Computed values

We ran HSE06+D3(BJ) on NbHf<sub>2</sub>S<sub>3</sub>Te<sub>3</sub> (P3m1) (-1% (0001) biaxial strain) and found that its density of states within about 0.2 eV of the Fermi level is 0.359 states/eV per atom.

We ran DFT-PBEsol on Al<sub>2</sub>FeNb<sub>6</sub> (P-62m) and found that its density of states within about 0.2 eV of the Fermi level is 0.719 states/eV per atom.

When InSnTe2 (P4/mmm) is calculated with DFT (r2SCAN), the density of states within about 0.2 eV of the Fermi level is 0.393 states/eV per atom and the mean Fermi velocity is 6.271 10⁵ m/s.

We ran MS-B86bl on Al<sub>4</sub>CuRu (C2/m) (-1.5% strain applied along the [100] axis) and found that its density of states within about 0.2 eV of the Fermi level is 0.206 states/eV per atom.

When Ga3Al2N4Sb (Cm) (+1% biaxial strain in the (001) plane) is calculated with SG4, the density of states within about 0.2 eV of the Fermi level is 0.164 states/eV per atom.

We ran WC+SOC on Zn<sub>4</sub>Sc<sub>3</sub>Si<sub>2</sub> (P-62m) and found that its density of states within about 0.2 eV of the Fermi level is 0.372 states/eV per atom.

When CdCu<sub>7</sub> (Fm-3m) (+1.5% strain applied along the [001] axis) is calculated with DFT (r2SCAN), the density of states within about 0.2 eV of the Fermi level is 0.300 states/eV per atom, the energy relative to the unstrained cell is 0.703 meV/atom and the uniaxial stress, positive in tension is 1.061 GPa.

We ran DFT (LDA) on Pb<sub>3</sub>Ti<sub>2</sub> (Fdd2) and found that its density of states within about 0.2 eV of the Fermi level is 0.896 states/eV per atom.

We ran DFT (r2SCAN) on Mg<sub>3</sub>Au<sub>2</sub> (R-3m) and found that its density of states within about 0.2 eV of the Fermi level is 0.350 states/eV per atom.

When Pd<sub>7</sub>Sb (Fm-3m) is calculated with rSCAN, the density of states within about 0.2 eV of the Fermi level is 1.154 states/eV per atom.

We ran DFT-PBEsol on Mo<sub>2</sub>Ta<sub>2</sub>Nb<sub>3</sub> (R-3m) (at the lattice parameters of Nb<sub>3</sub>Ru<sub>2</sub>Mo<sub>2</sub>) and found that its density of states within about 0.2 eV of the Fermi level is 0.821 states/eV per atom, its shear modulus (Hill average) is 79.34 GPa, its Young's modulus (Hill average) is 217.9 GPa, its elastic constant C11 is 381.7 GPa, its elastic constant C12 is 239.2 GPa and its elastic constant C13 is 241.5 GPa.

We ran hybrid DFT (HSE06) on Al<sub>4</sub>ZnY (F-43m) and found that its density of states within about 0.2 eV of the Fermi level is 0.637 states/eV per atom.

We ran hybrid DFT (HSE06) on Au5Al2 (I4/mmm) (at 2.5 GPa) (remark: doubtful: it relaxed to a cell whose proportions differ from the given one's by over 8%) and found that its density of states within about 0.2 eV of the Fermi level is 0.206 states/eV per atom.

When A15 Mo3Pt (Pm-3n) is calculated with hybrid DFT (HSE06), the density of states within about 0.2 eV of the Fermi level is 0.574 states/eV per atom.

When CoLu (R-3m) is calculated with MS-PBEl, the density of states within about 0.2 eV of the Fermi level is 0.971 states/eV per atom, the mean Fermi velocity is 3.629 10⁵ m/s, the spin polarisation near the Fermi level is -39.55 %, the largest spin moment on one atom is 1.435 μB and the energy relative to the Cmcm structure is 373.6 meV/atom.

We ran r2SCAN-L on W<sub>2</sub>MoSe<sub>3</sub>Te<sub>3</sub> (P3m1) (at a pressure of 2 GPa) and found that its density of states within about 0.2 eV of the Fermi level is 0.362 states/eV per atom.